[LAK on r2SCAN geometries] amorphous In-Zn mixed oxide with a molar In-to-Zn ratio of 1:5, Zn atom (bonded to 4 O; 3.69 Å from the defect) at an O vacancy (charge 0; the missing O was bonded to 1 In and 3 Zn; nearest metals Zn at 1.3 Å, Zn at 1.5 Å, Zn at 2.1 Å, In at 2.6 Å and In at 3.4 Å) (remark: such values missed their lab check; a learned potential made the glass; includes a lasting rearrangement of the glass): ⁶⁷Zn quadrupolar coupling constant C_Q = 36.8 MHz
[DFT (r2SCAN)] cubic niobium monocarbide (NbC) [#225], vacancy-assisted Bi migration, substitutional on the C site, paired with V_C (remark: not checked against measurements): binding energy of the solute–vacancy pair (positive values mean binding) = 0.02 eV
[LAK on r2SCAN geometries] hexagonal InN (P63mc) in which Si substitutes for 2.78% of the In (dopant concentration 8.9×10²⁰ cm⁻³), neutral dopants arranged periodically, fixed undoped r2SCAN cell, without spin-orbit interaction (remark: the same calculation in HSE06 missed its lab check): Fermi level position above the VBM = 1.815 eV, optical band gap widening = 1.623 eV, optical effective mass of the conduction electrons = 0.418 m₀, unscreened plasma frequency = 1.71 eV
[DFT (r2SCAN)] S diffusion along the Σ5 (001) twist GB in fcc Ir (remark: this method missed its lab check; may depend on the cell's width): S interstitial(cy) migration barrier along [1̄30] = 1.59 eV
[harmonic transition-state theory on r2SCAN+rVV10//rev-vdW-DF2] reaction SiH3Cl* → SiH2Cl* + H* on Si-terminated IrSi(011) (axes b < a < c) precovered with 4.4 PF3 per nm², simulation cell of 1.57 nm² in the surface plane (remark: the same calculation in rev-vdW-DF2 missed its lab check on clean surfaces' barriers; any barrier to entering the layer is left out): log10 of the probability of reaction per impinging gas molecule at 300 °C, provided the layer does not block it = -2.1
[DFT (r2SCAN)] am-In₂O₃, O atom (bonded to 3 In; 2.64 Å from the defect) at an O vacancy holding one H (charge -1; as H on metal; the missing O was bonded to 3 In; nearest metals In at 1.7 Å, In at 1.9 Å, In at 2.2 Å, In at 3.3 Å and In at 3.7 Å) (remark: not checked against measurements; a learned potential made the glass; the structure isn't a minimum in HSE06; it may ionize in a larger cell; metals trap two of the electrons, and in HSE06 such forms are almost never as stable as charge +1; without the cell's charged background, about 0.2 eV higher per unit of positive charge; with the core hole its sign may differ): initial-state O 1s core-level shift (CLS) from the mean O binding energy in the defect-free film = -0.40 eV, O 1s binding energy shift without final-state effects, relative to the same atom in the absence of the defect = -0.17 eV
[r2SCAN+rVV10] α-cristobalite SiO2(101) with 4.9 single silanols per nm², band of the free O-H stretch of hydrogen-bonded OH2 bonded to Mg (one mode per cell) at the reacting site before the step Mg-O-H* + HfCl4 → Mg-O-HfCl3* + HCl (earlier: MgCp2 binds at O-H and loses Cp as CpH, then H2O replaces the grafted group's Cp with OH, releasing CpH), 1.6 nm² cell (remark: such values missed their lab check in r2SCAN+rVV10; other bonds also changed, which the equation doesn't show): harm. freq. = 3831 cm-1, harmonic vibrational frequency upon H-to-D isotopic substitution = 2791 cm-1
[optB88-vdW//rev-vdW-DF2] dissociation of adsorbed Ti(CH₃)Cl₃ into adsorbed Ti(CH₃)Cl₂ and Cl on the Si-terminated C54-TiSi₂(111) surface precovered with 3.7 N(CH₃)₂/nm², simulation cell of 1.36 nm² in the surface plane (remark: the same calculation in rev-vdW-DF2 missed its lab check on clean surfaces' barriers; the barrier may be far too high, as the path may not begin at the reactant's lowest pose; the saddle has no imaginary mode on a rigid slab; the surface itself rearranges; the layer rearranges into a higher form than its reference, and a lower one may exist): Ea from the adsorbed reactant = 1.36 eV, apparent activation barrier, referenced to the gas-phase reactant = 0.62 eV
[hybrid DFT (HSE06)] aluminum arsenide (AlAs), V_{Al}, spin-polarized, total moment 1 μB at charge state -2 and 0 μB at charge state -3 (remark: such values missed their lab check): spectral width of the emission at T = 0 K (e⁻ capture, initial q = -2) = 0.19 eV, photoluminescence linewidth at 0 K for recombination of a valence-band hole with the defect in charge state -3 = 0.15 eV
[r2SCAN + a Boltzmann size-effect model] orthorhombic BePd₃ [#63], (110) single crystal, in-plane transport perpendicular to [11̄0], fully diffuse surface scattering (p = 0) (remark: not checked against measurements; its bulk resistivity comes from a calculation that missed its lab check): film resistivity ρ at t = 5 nm, T = 295 K = 25.3 μΩ cm, film resistivity ρ at t = 10 nm, T = 295 K = 16.6 μΩ cm, film resistivity ρ at t = 20 nm, T = 295 K = 12.0 μΩ cm
[harmonic transition-state theory on RPBE//rev-vdW-DF2] the reaction CH3CH(CH3)OH* → CH3C(CH3)OH* + H* on Rh(111) precovered with 1.9 (EtCp) per nm², 1.57 nm² cell (remark: any barrier to entering the layer is left out; may be too fast, as any rise to the separated fragments isn't counted): log10 of the probability of reaction per impinging gas molecule at 300 °C, provided the layer does not block it = -11.2
[HSE06+D3(BJ)//r2SCAN+rVV10] a single Na adatom on monolayer MoS2 (remark: the same calculation in r2SCAN+rVV10 missed its lab check on metal adatoms): adsorption energy referenced to the isolated gas-phase atom (negative if bound) = -1.549 eV
[HSE06+D3(BJ)] O interstitial near the amorphous HfO₂/monolayer MoS₂ interface, in amorphous HfO₂, 3.7 Å away from interface 2, relaxed coordination 1 × Hf + 1 × O in charge state +1 and 3 × Hf in charge state -2 (remark: one site in one model; its depth differs with its charge): total spin magnetisation in charge state -1 = 1 Bohr magnetons, shortest bond length of the O atom, to Hf, charge state -1 = 2.115 Å, partial charge of the oxygen atom from intrinsic atomic orbitals, charge state -1 = -0.68 e, Hirshfeld spin population of the most spin-polarized atom, O, charge state -1 = 0.60 Bohr magnetons
[ωB97X-D3(BJ)] the gas-phase protolysis RuF5 + HCl → RuClF4 + HF: 298 K reaction entropy at 1 bar = -4.6 J/(mol K), ΣZPE(products) − ΣZPE(reactants) = 4.2 kJ/mol
[r2SCAN with HSE06 band edges] zincblende aluminum phosphide, Nb_{Al}, dopant-favourable growth limit, (Δμ_Nb, Δμ_Al) = (-1.02, -0.3) eV with respect to the elements (remark: not checked against measurements): formation energy E_f of the defect with charge +2 for a Fermi level at the top of the valence band = 1.15 eV, formation energy E_f of the defect with charge +1 for a Fermi level at the top of the valence band = 1.66 eV, formation energy E_f of the defect with charge 0 for a Fermi level at the top of the valence band = 2.76 eV, formation energy E_f of the defect with charge -1 for a Fermi level at the top of the valence band = 5.29 eV, formation energy with the Fermi level at midgap = 2.76 eV
[RPBE at r2SCAN's lattice] A-lanthana, Hf_{La}-Al_{La} complex, defect charge -1, C1 point symmetry: average Al–O bond length over 4 bonds to the defect Al = 1.806 Å
[DFT (r2SCAN)] trigonal Al₃Ni₂ [#164], free-standing 1.08 nm diameter [2-1-10] nanowire, modeled as a periodic Al₁₆Ni₁₁ cell of 27 atoms: proportion of bulk bonds up to 2.91 Å long missing from the unrelaxed as-cut structure = 21 %, proportion of under-coordinated atoms in the unrelaxed, as-cut geometry = 70 %
[DD-PBE0 on HSE06 geometries] cubic yttria [#206], Fe_{Y}, charge +1, spin 2, on the Y site with 6 O at a mean 2.28 Å, about Ci symmetry, nucleus: Y with 6 O at 2.22 to 2.39 Å, 3.43 Å from the atom with the most spin, mean of 2 alike (remark: hardly checked against measurements for such a metal; the isotropic part lacks core polarization): A_iso(⁸⁹Y) = -1.67 MHz, Y-89 axial HFCC b (A∥ = a_iso + 2b) = -0.26 MHz
[r2SCAN with a full core hole] amorphous In-Ga-Zn oxide (In:Ga:Zn = 2:3:1), O atom (neighbours Ga at 1.83 Å (which has 4 O), Zn at 1.92 Å (4 O), In at 2.09 Å (6 O)), defect-free, quenched sample 7, 1 eV broadening, energy scale calibrated to ZnO's measured peak (remark: such values missed their lab check; a learned potential made the glass): photon energy at which the O K-edge absorption cross section first reaches 0.25 Mb = 532.22 eV, spectral centroid Ec of the oxygen K-edge absorption in the range 528 to 548 eV = 538.52 eV, 1st peak energy in O K-XANES (of 2 peaks) = 534.0 eV, O K-edge XAS peak position (peak 2 of 2) = 536.6 eV
[transition-state theory on rev-vdW-DF2//r2SCAN+rVV10] hydroxylated monoclinic ZrO₂(001), with 7.5 bridging OH per nm², reaction O-AlMeCl* + H2O → O-AlCl(OH)* + CH4 (co-reactant's ligand exchange; following O-H* + AlMe2Cl → O-AlMeCl* + CH4; the grafted Al is bonded to two O and one OH of the surface), periodic cell with a 1.07 nm² cross section (remark: r2SCAN+rVV10 missed its lab check on barriers; a higher saddle may lie on the way; the barrier may be largely the molecule's release from another site): common logarithm of the rate coefficient in s⁻¹ for reaction from the adsorbed state at T = 400 °C = 5.7
[DFT (r2SCAN)] scandium-doped wurtzite Zn₀.₆₇Mg₀.₃₃O (12.5% of the cation sites) with 6.25% compensating cation vacancies, fully relaxed, single Zn₂₃Mg₁₆Sc₆O₄₈ SQS (remark: not checked against measurements): lattice parameter a = 3.330 Å, unit-cell dimension along the c axis = 5.009 Å
[RPBE//rev-vdW-DF2] the reaction SiH3Cl* → SiH3* + Cl* on Ru/Si-terminated CsCl-type RuSi(110) precovered with 2.1 tmm per nm², 0.97 nm² cell, tmm: trimethylenemethane (remark: not checked against measurements; it may split as it lands): ΔE of reaction with adsorbates at infinite separation = 0.09 eV
[ωB97X-D3(BJ)] entrance-channel complex of the gas-phase Ga(CH₃)F₂ + Al(CH₃)₃ → Ga(CH₃)₂F + Al(CH₃)₂F exchange reaction, spin singlet: distance between the Al and F atoms that become bonded in the reaction = 3.65 Å, Mayer bond order of the Al–F bond formed in the reaction = 0.00
[r2SCAN with semicore states] amorphous In-Ga-Zn oxide (In:Ga:Zn = 1:2:1), O atom (bonded to 1 In, 2 Ga and 1 Zn at 1.94 to 2.10 Å) (the higher in coupling of 2 such), defect-free, quenched sample 8 (remark: such values missed their lab check; a learned potential made the glass; the sign means little, as η is near 1): ¹⁷O quadrupole coupling constant (C_Q) = -2.07 MHz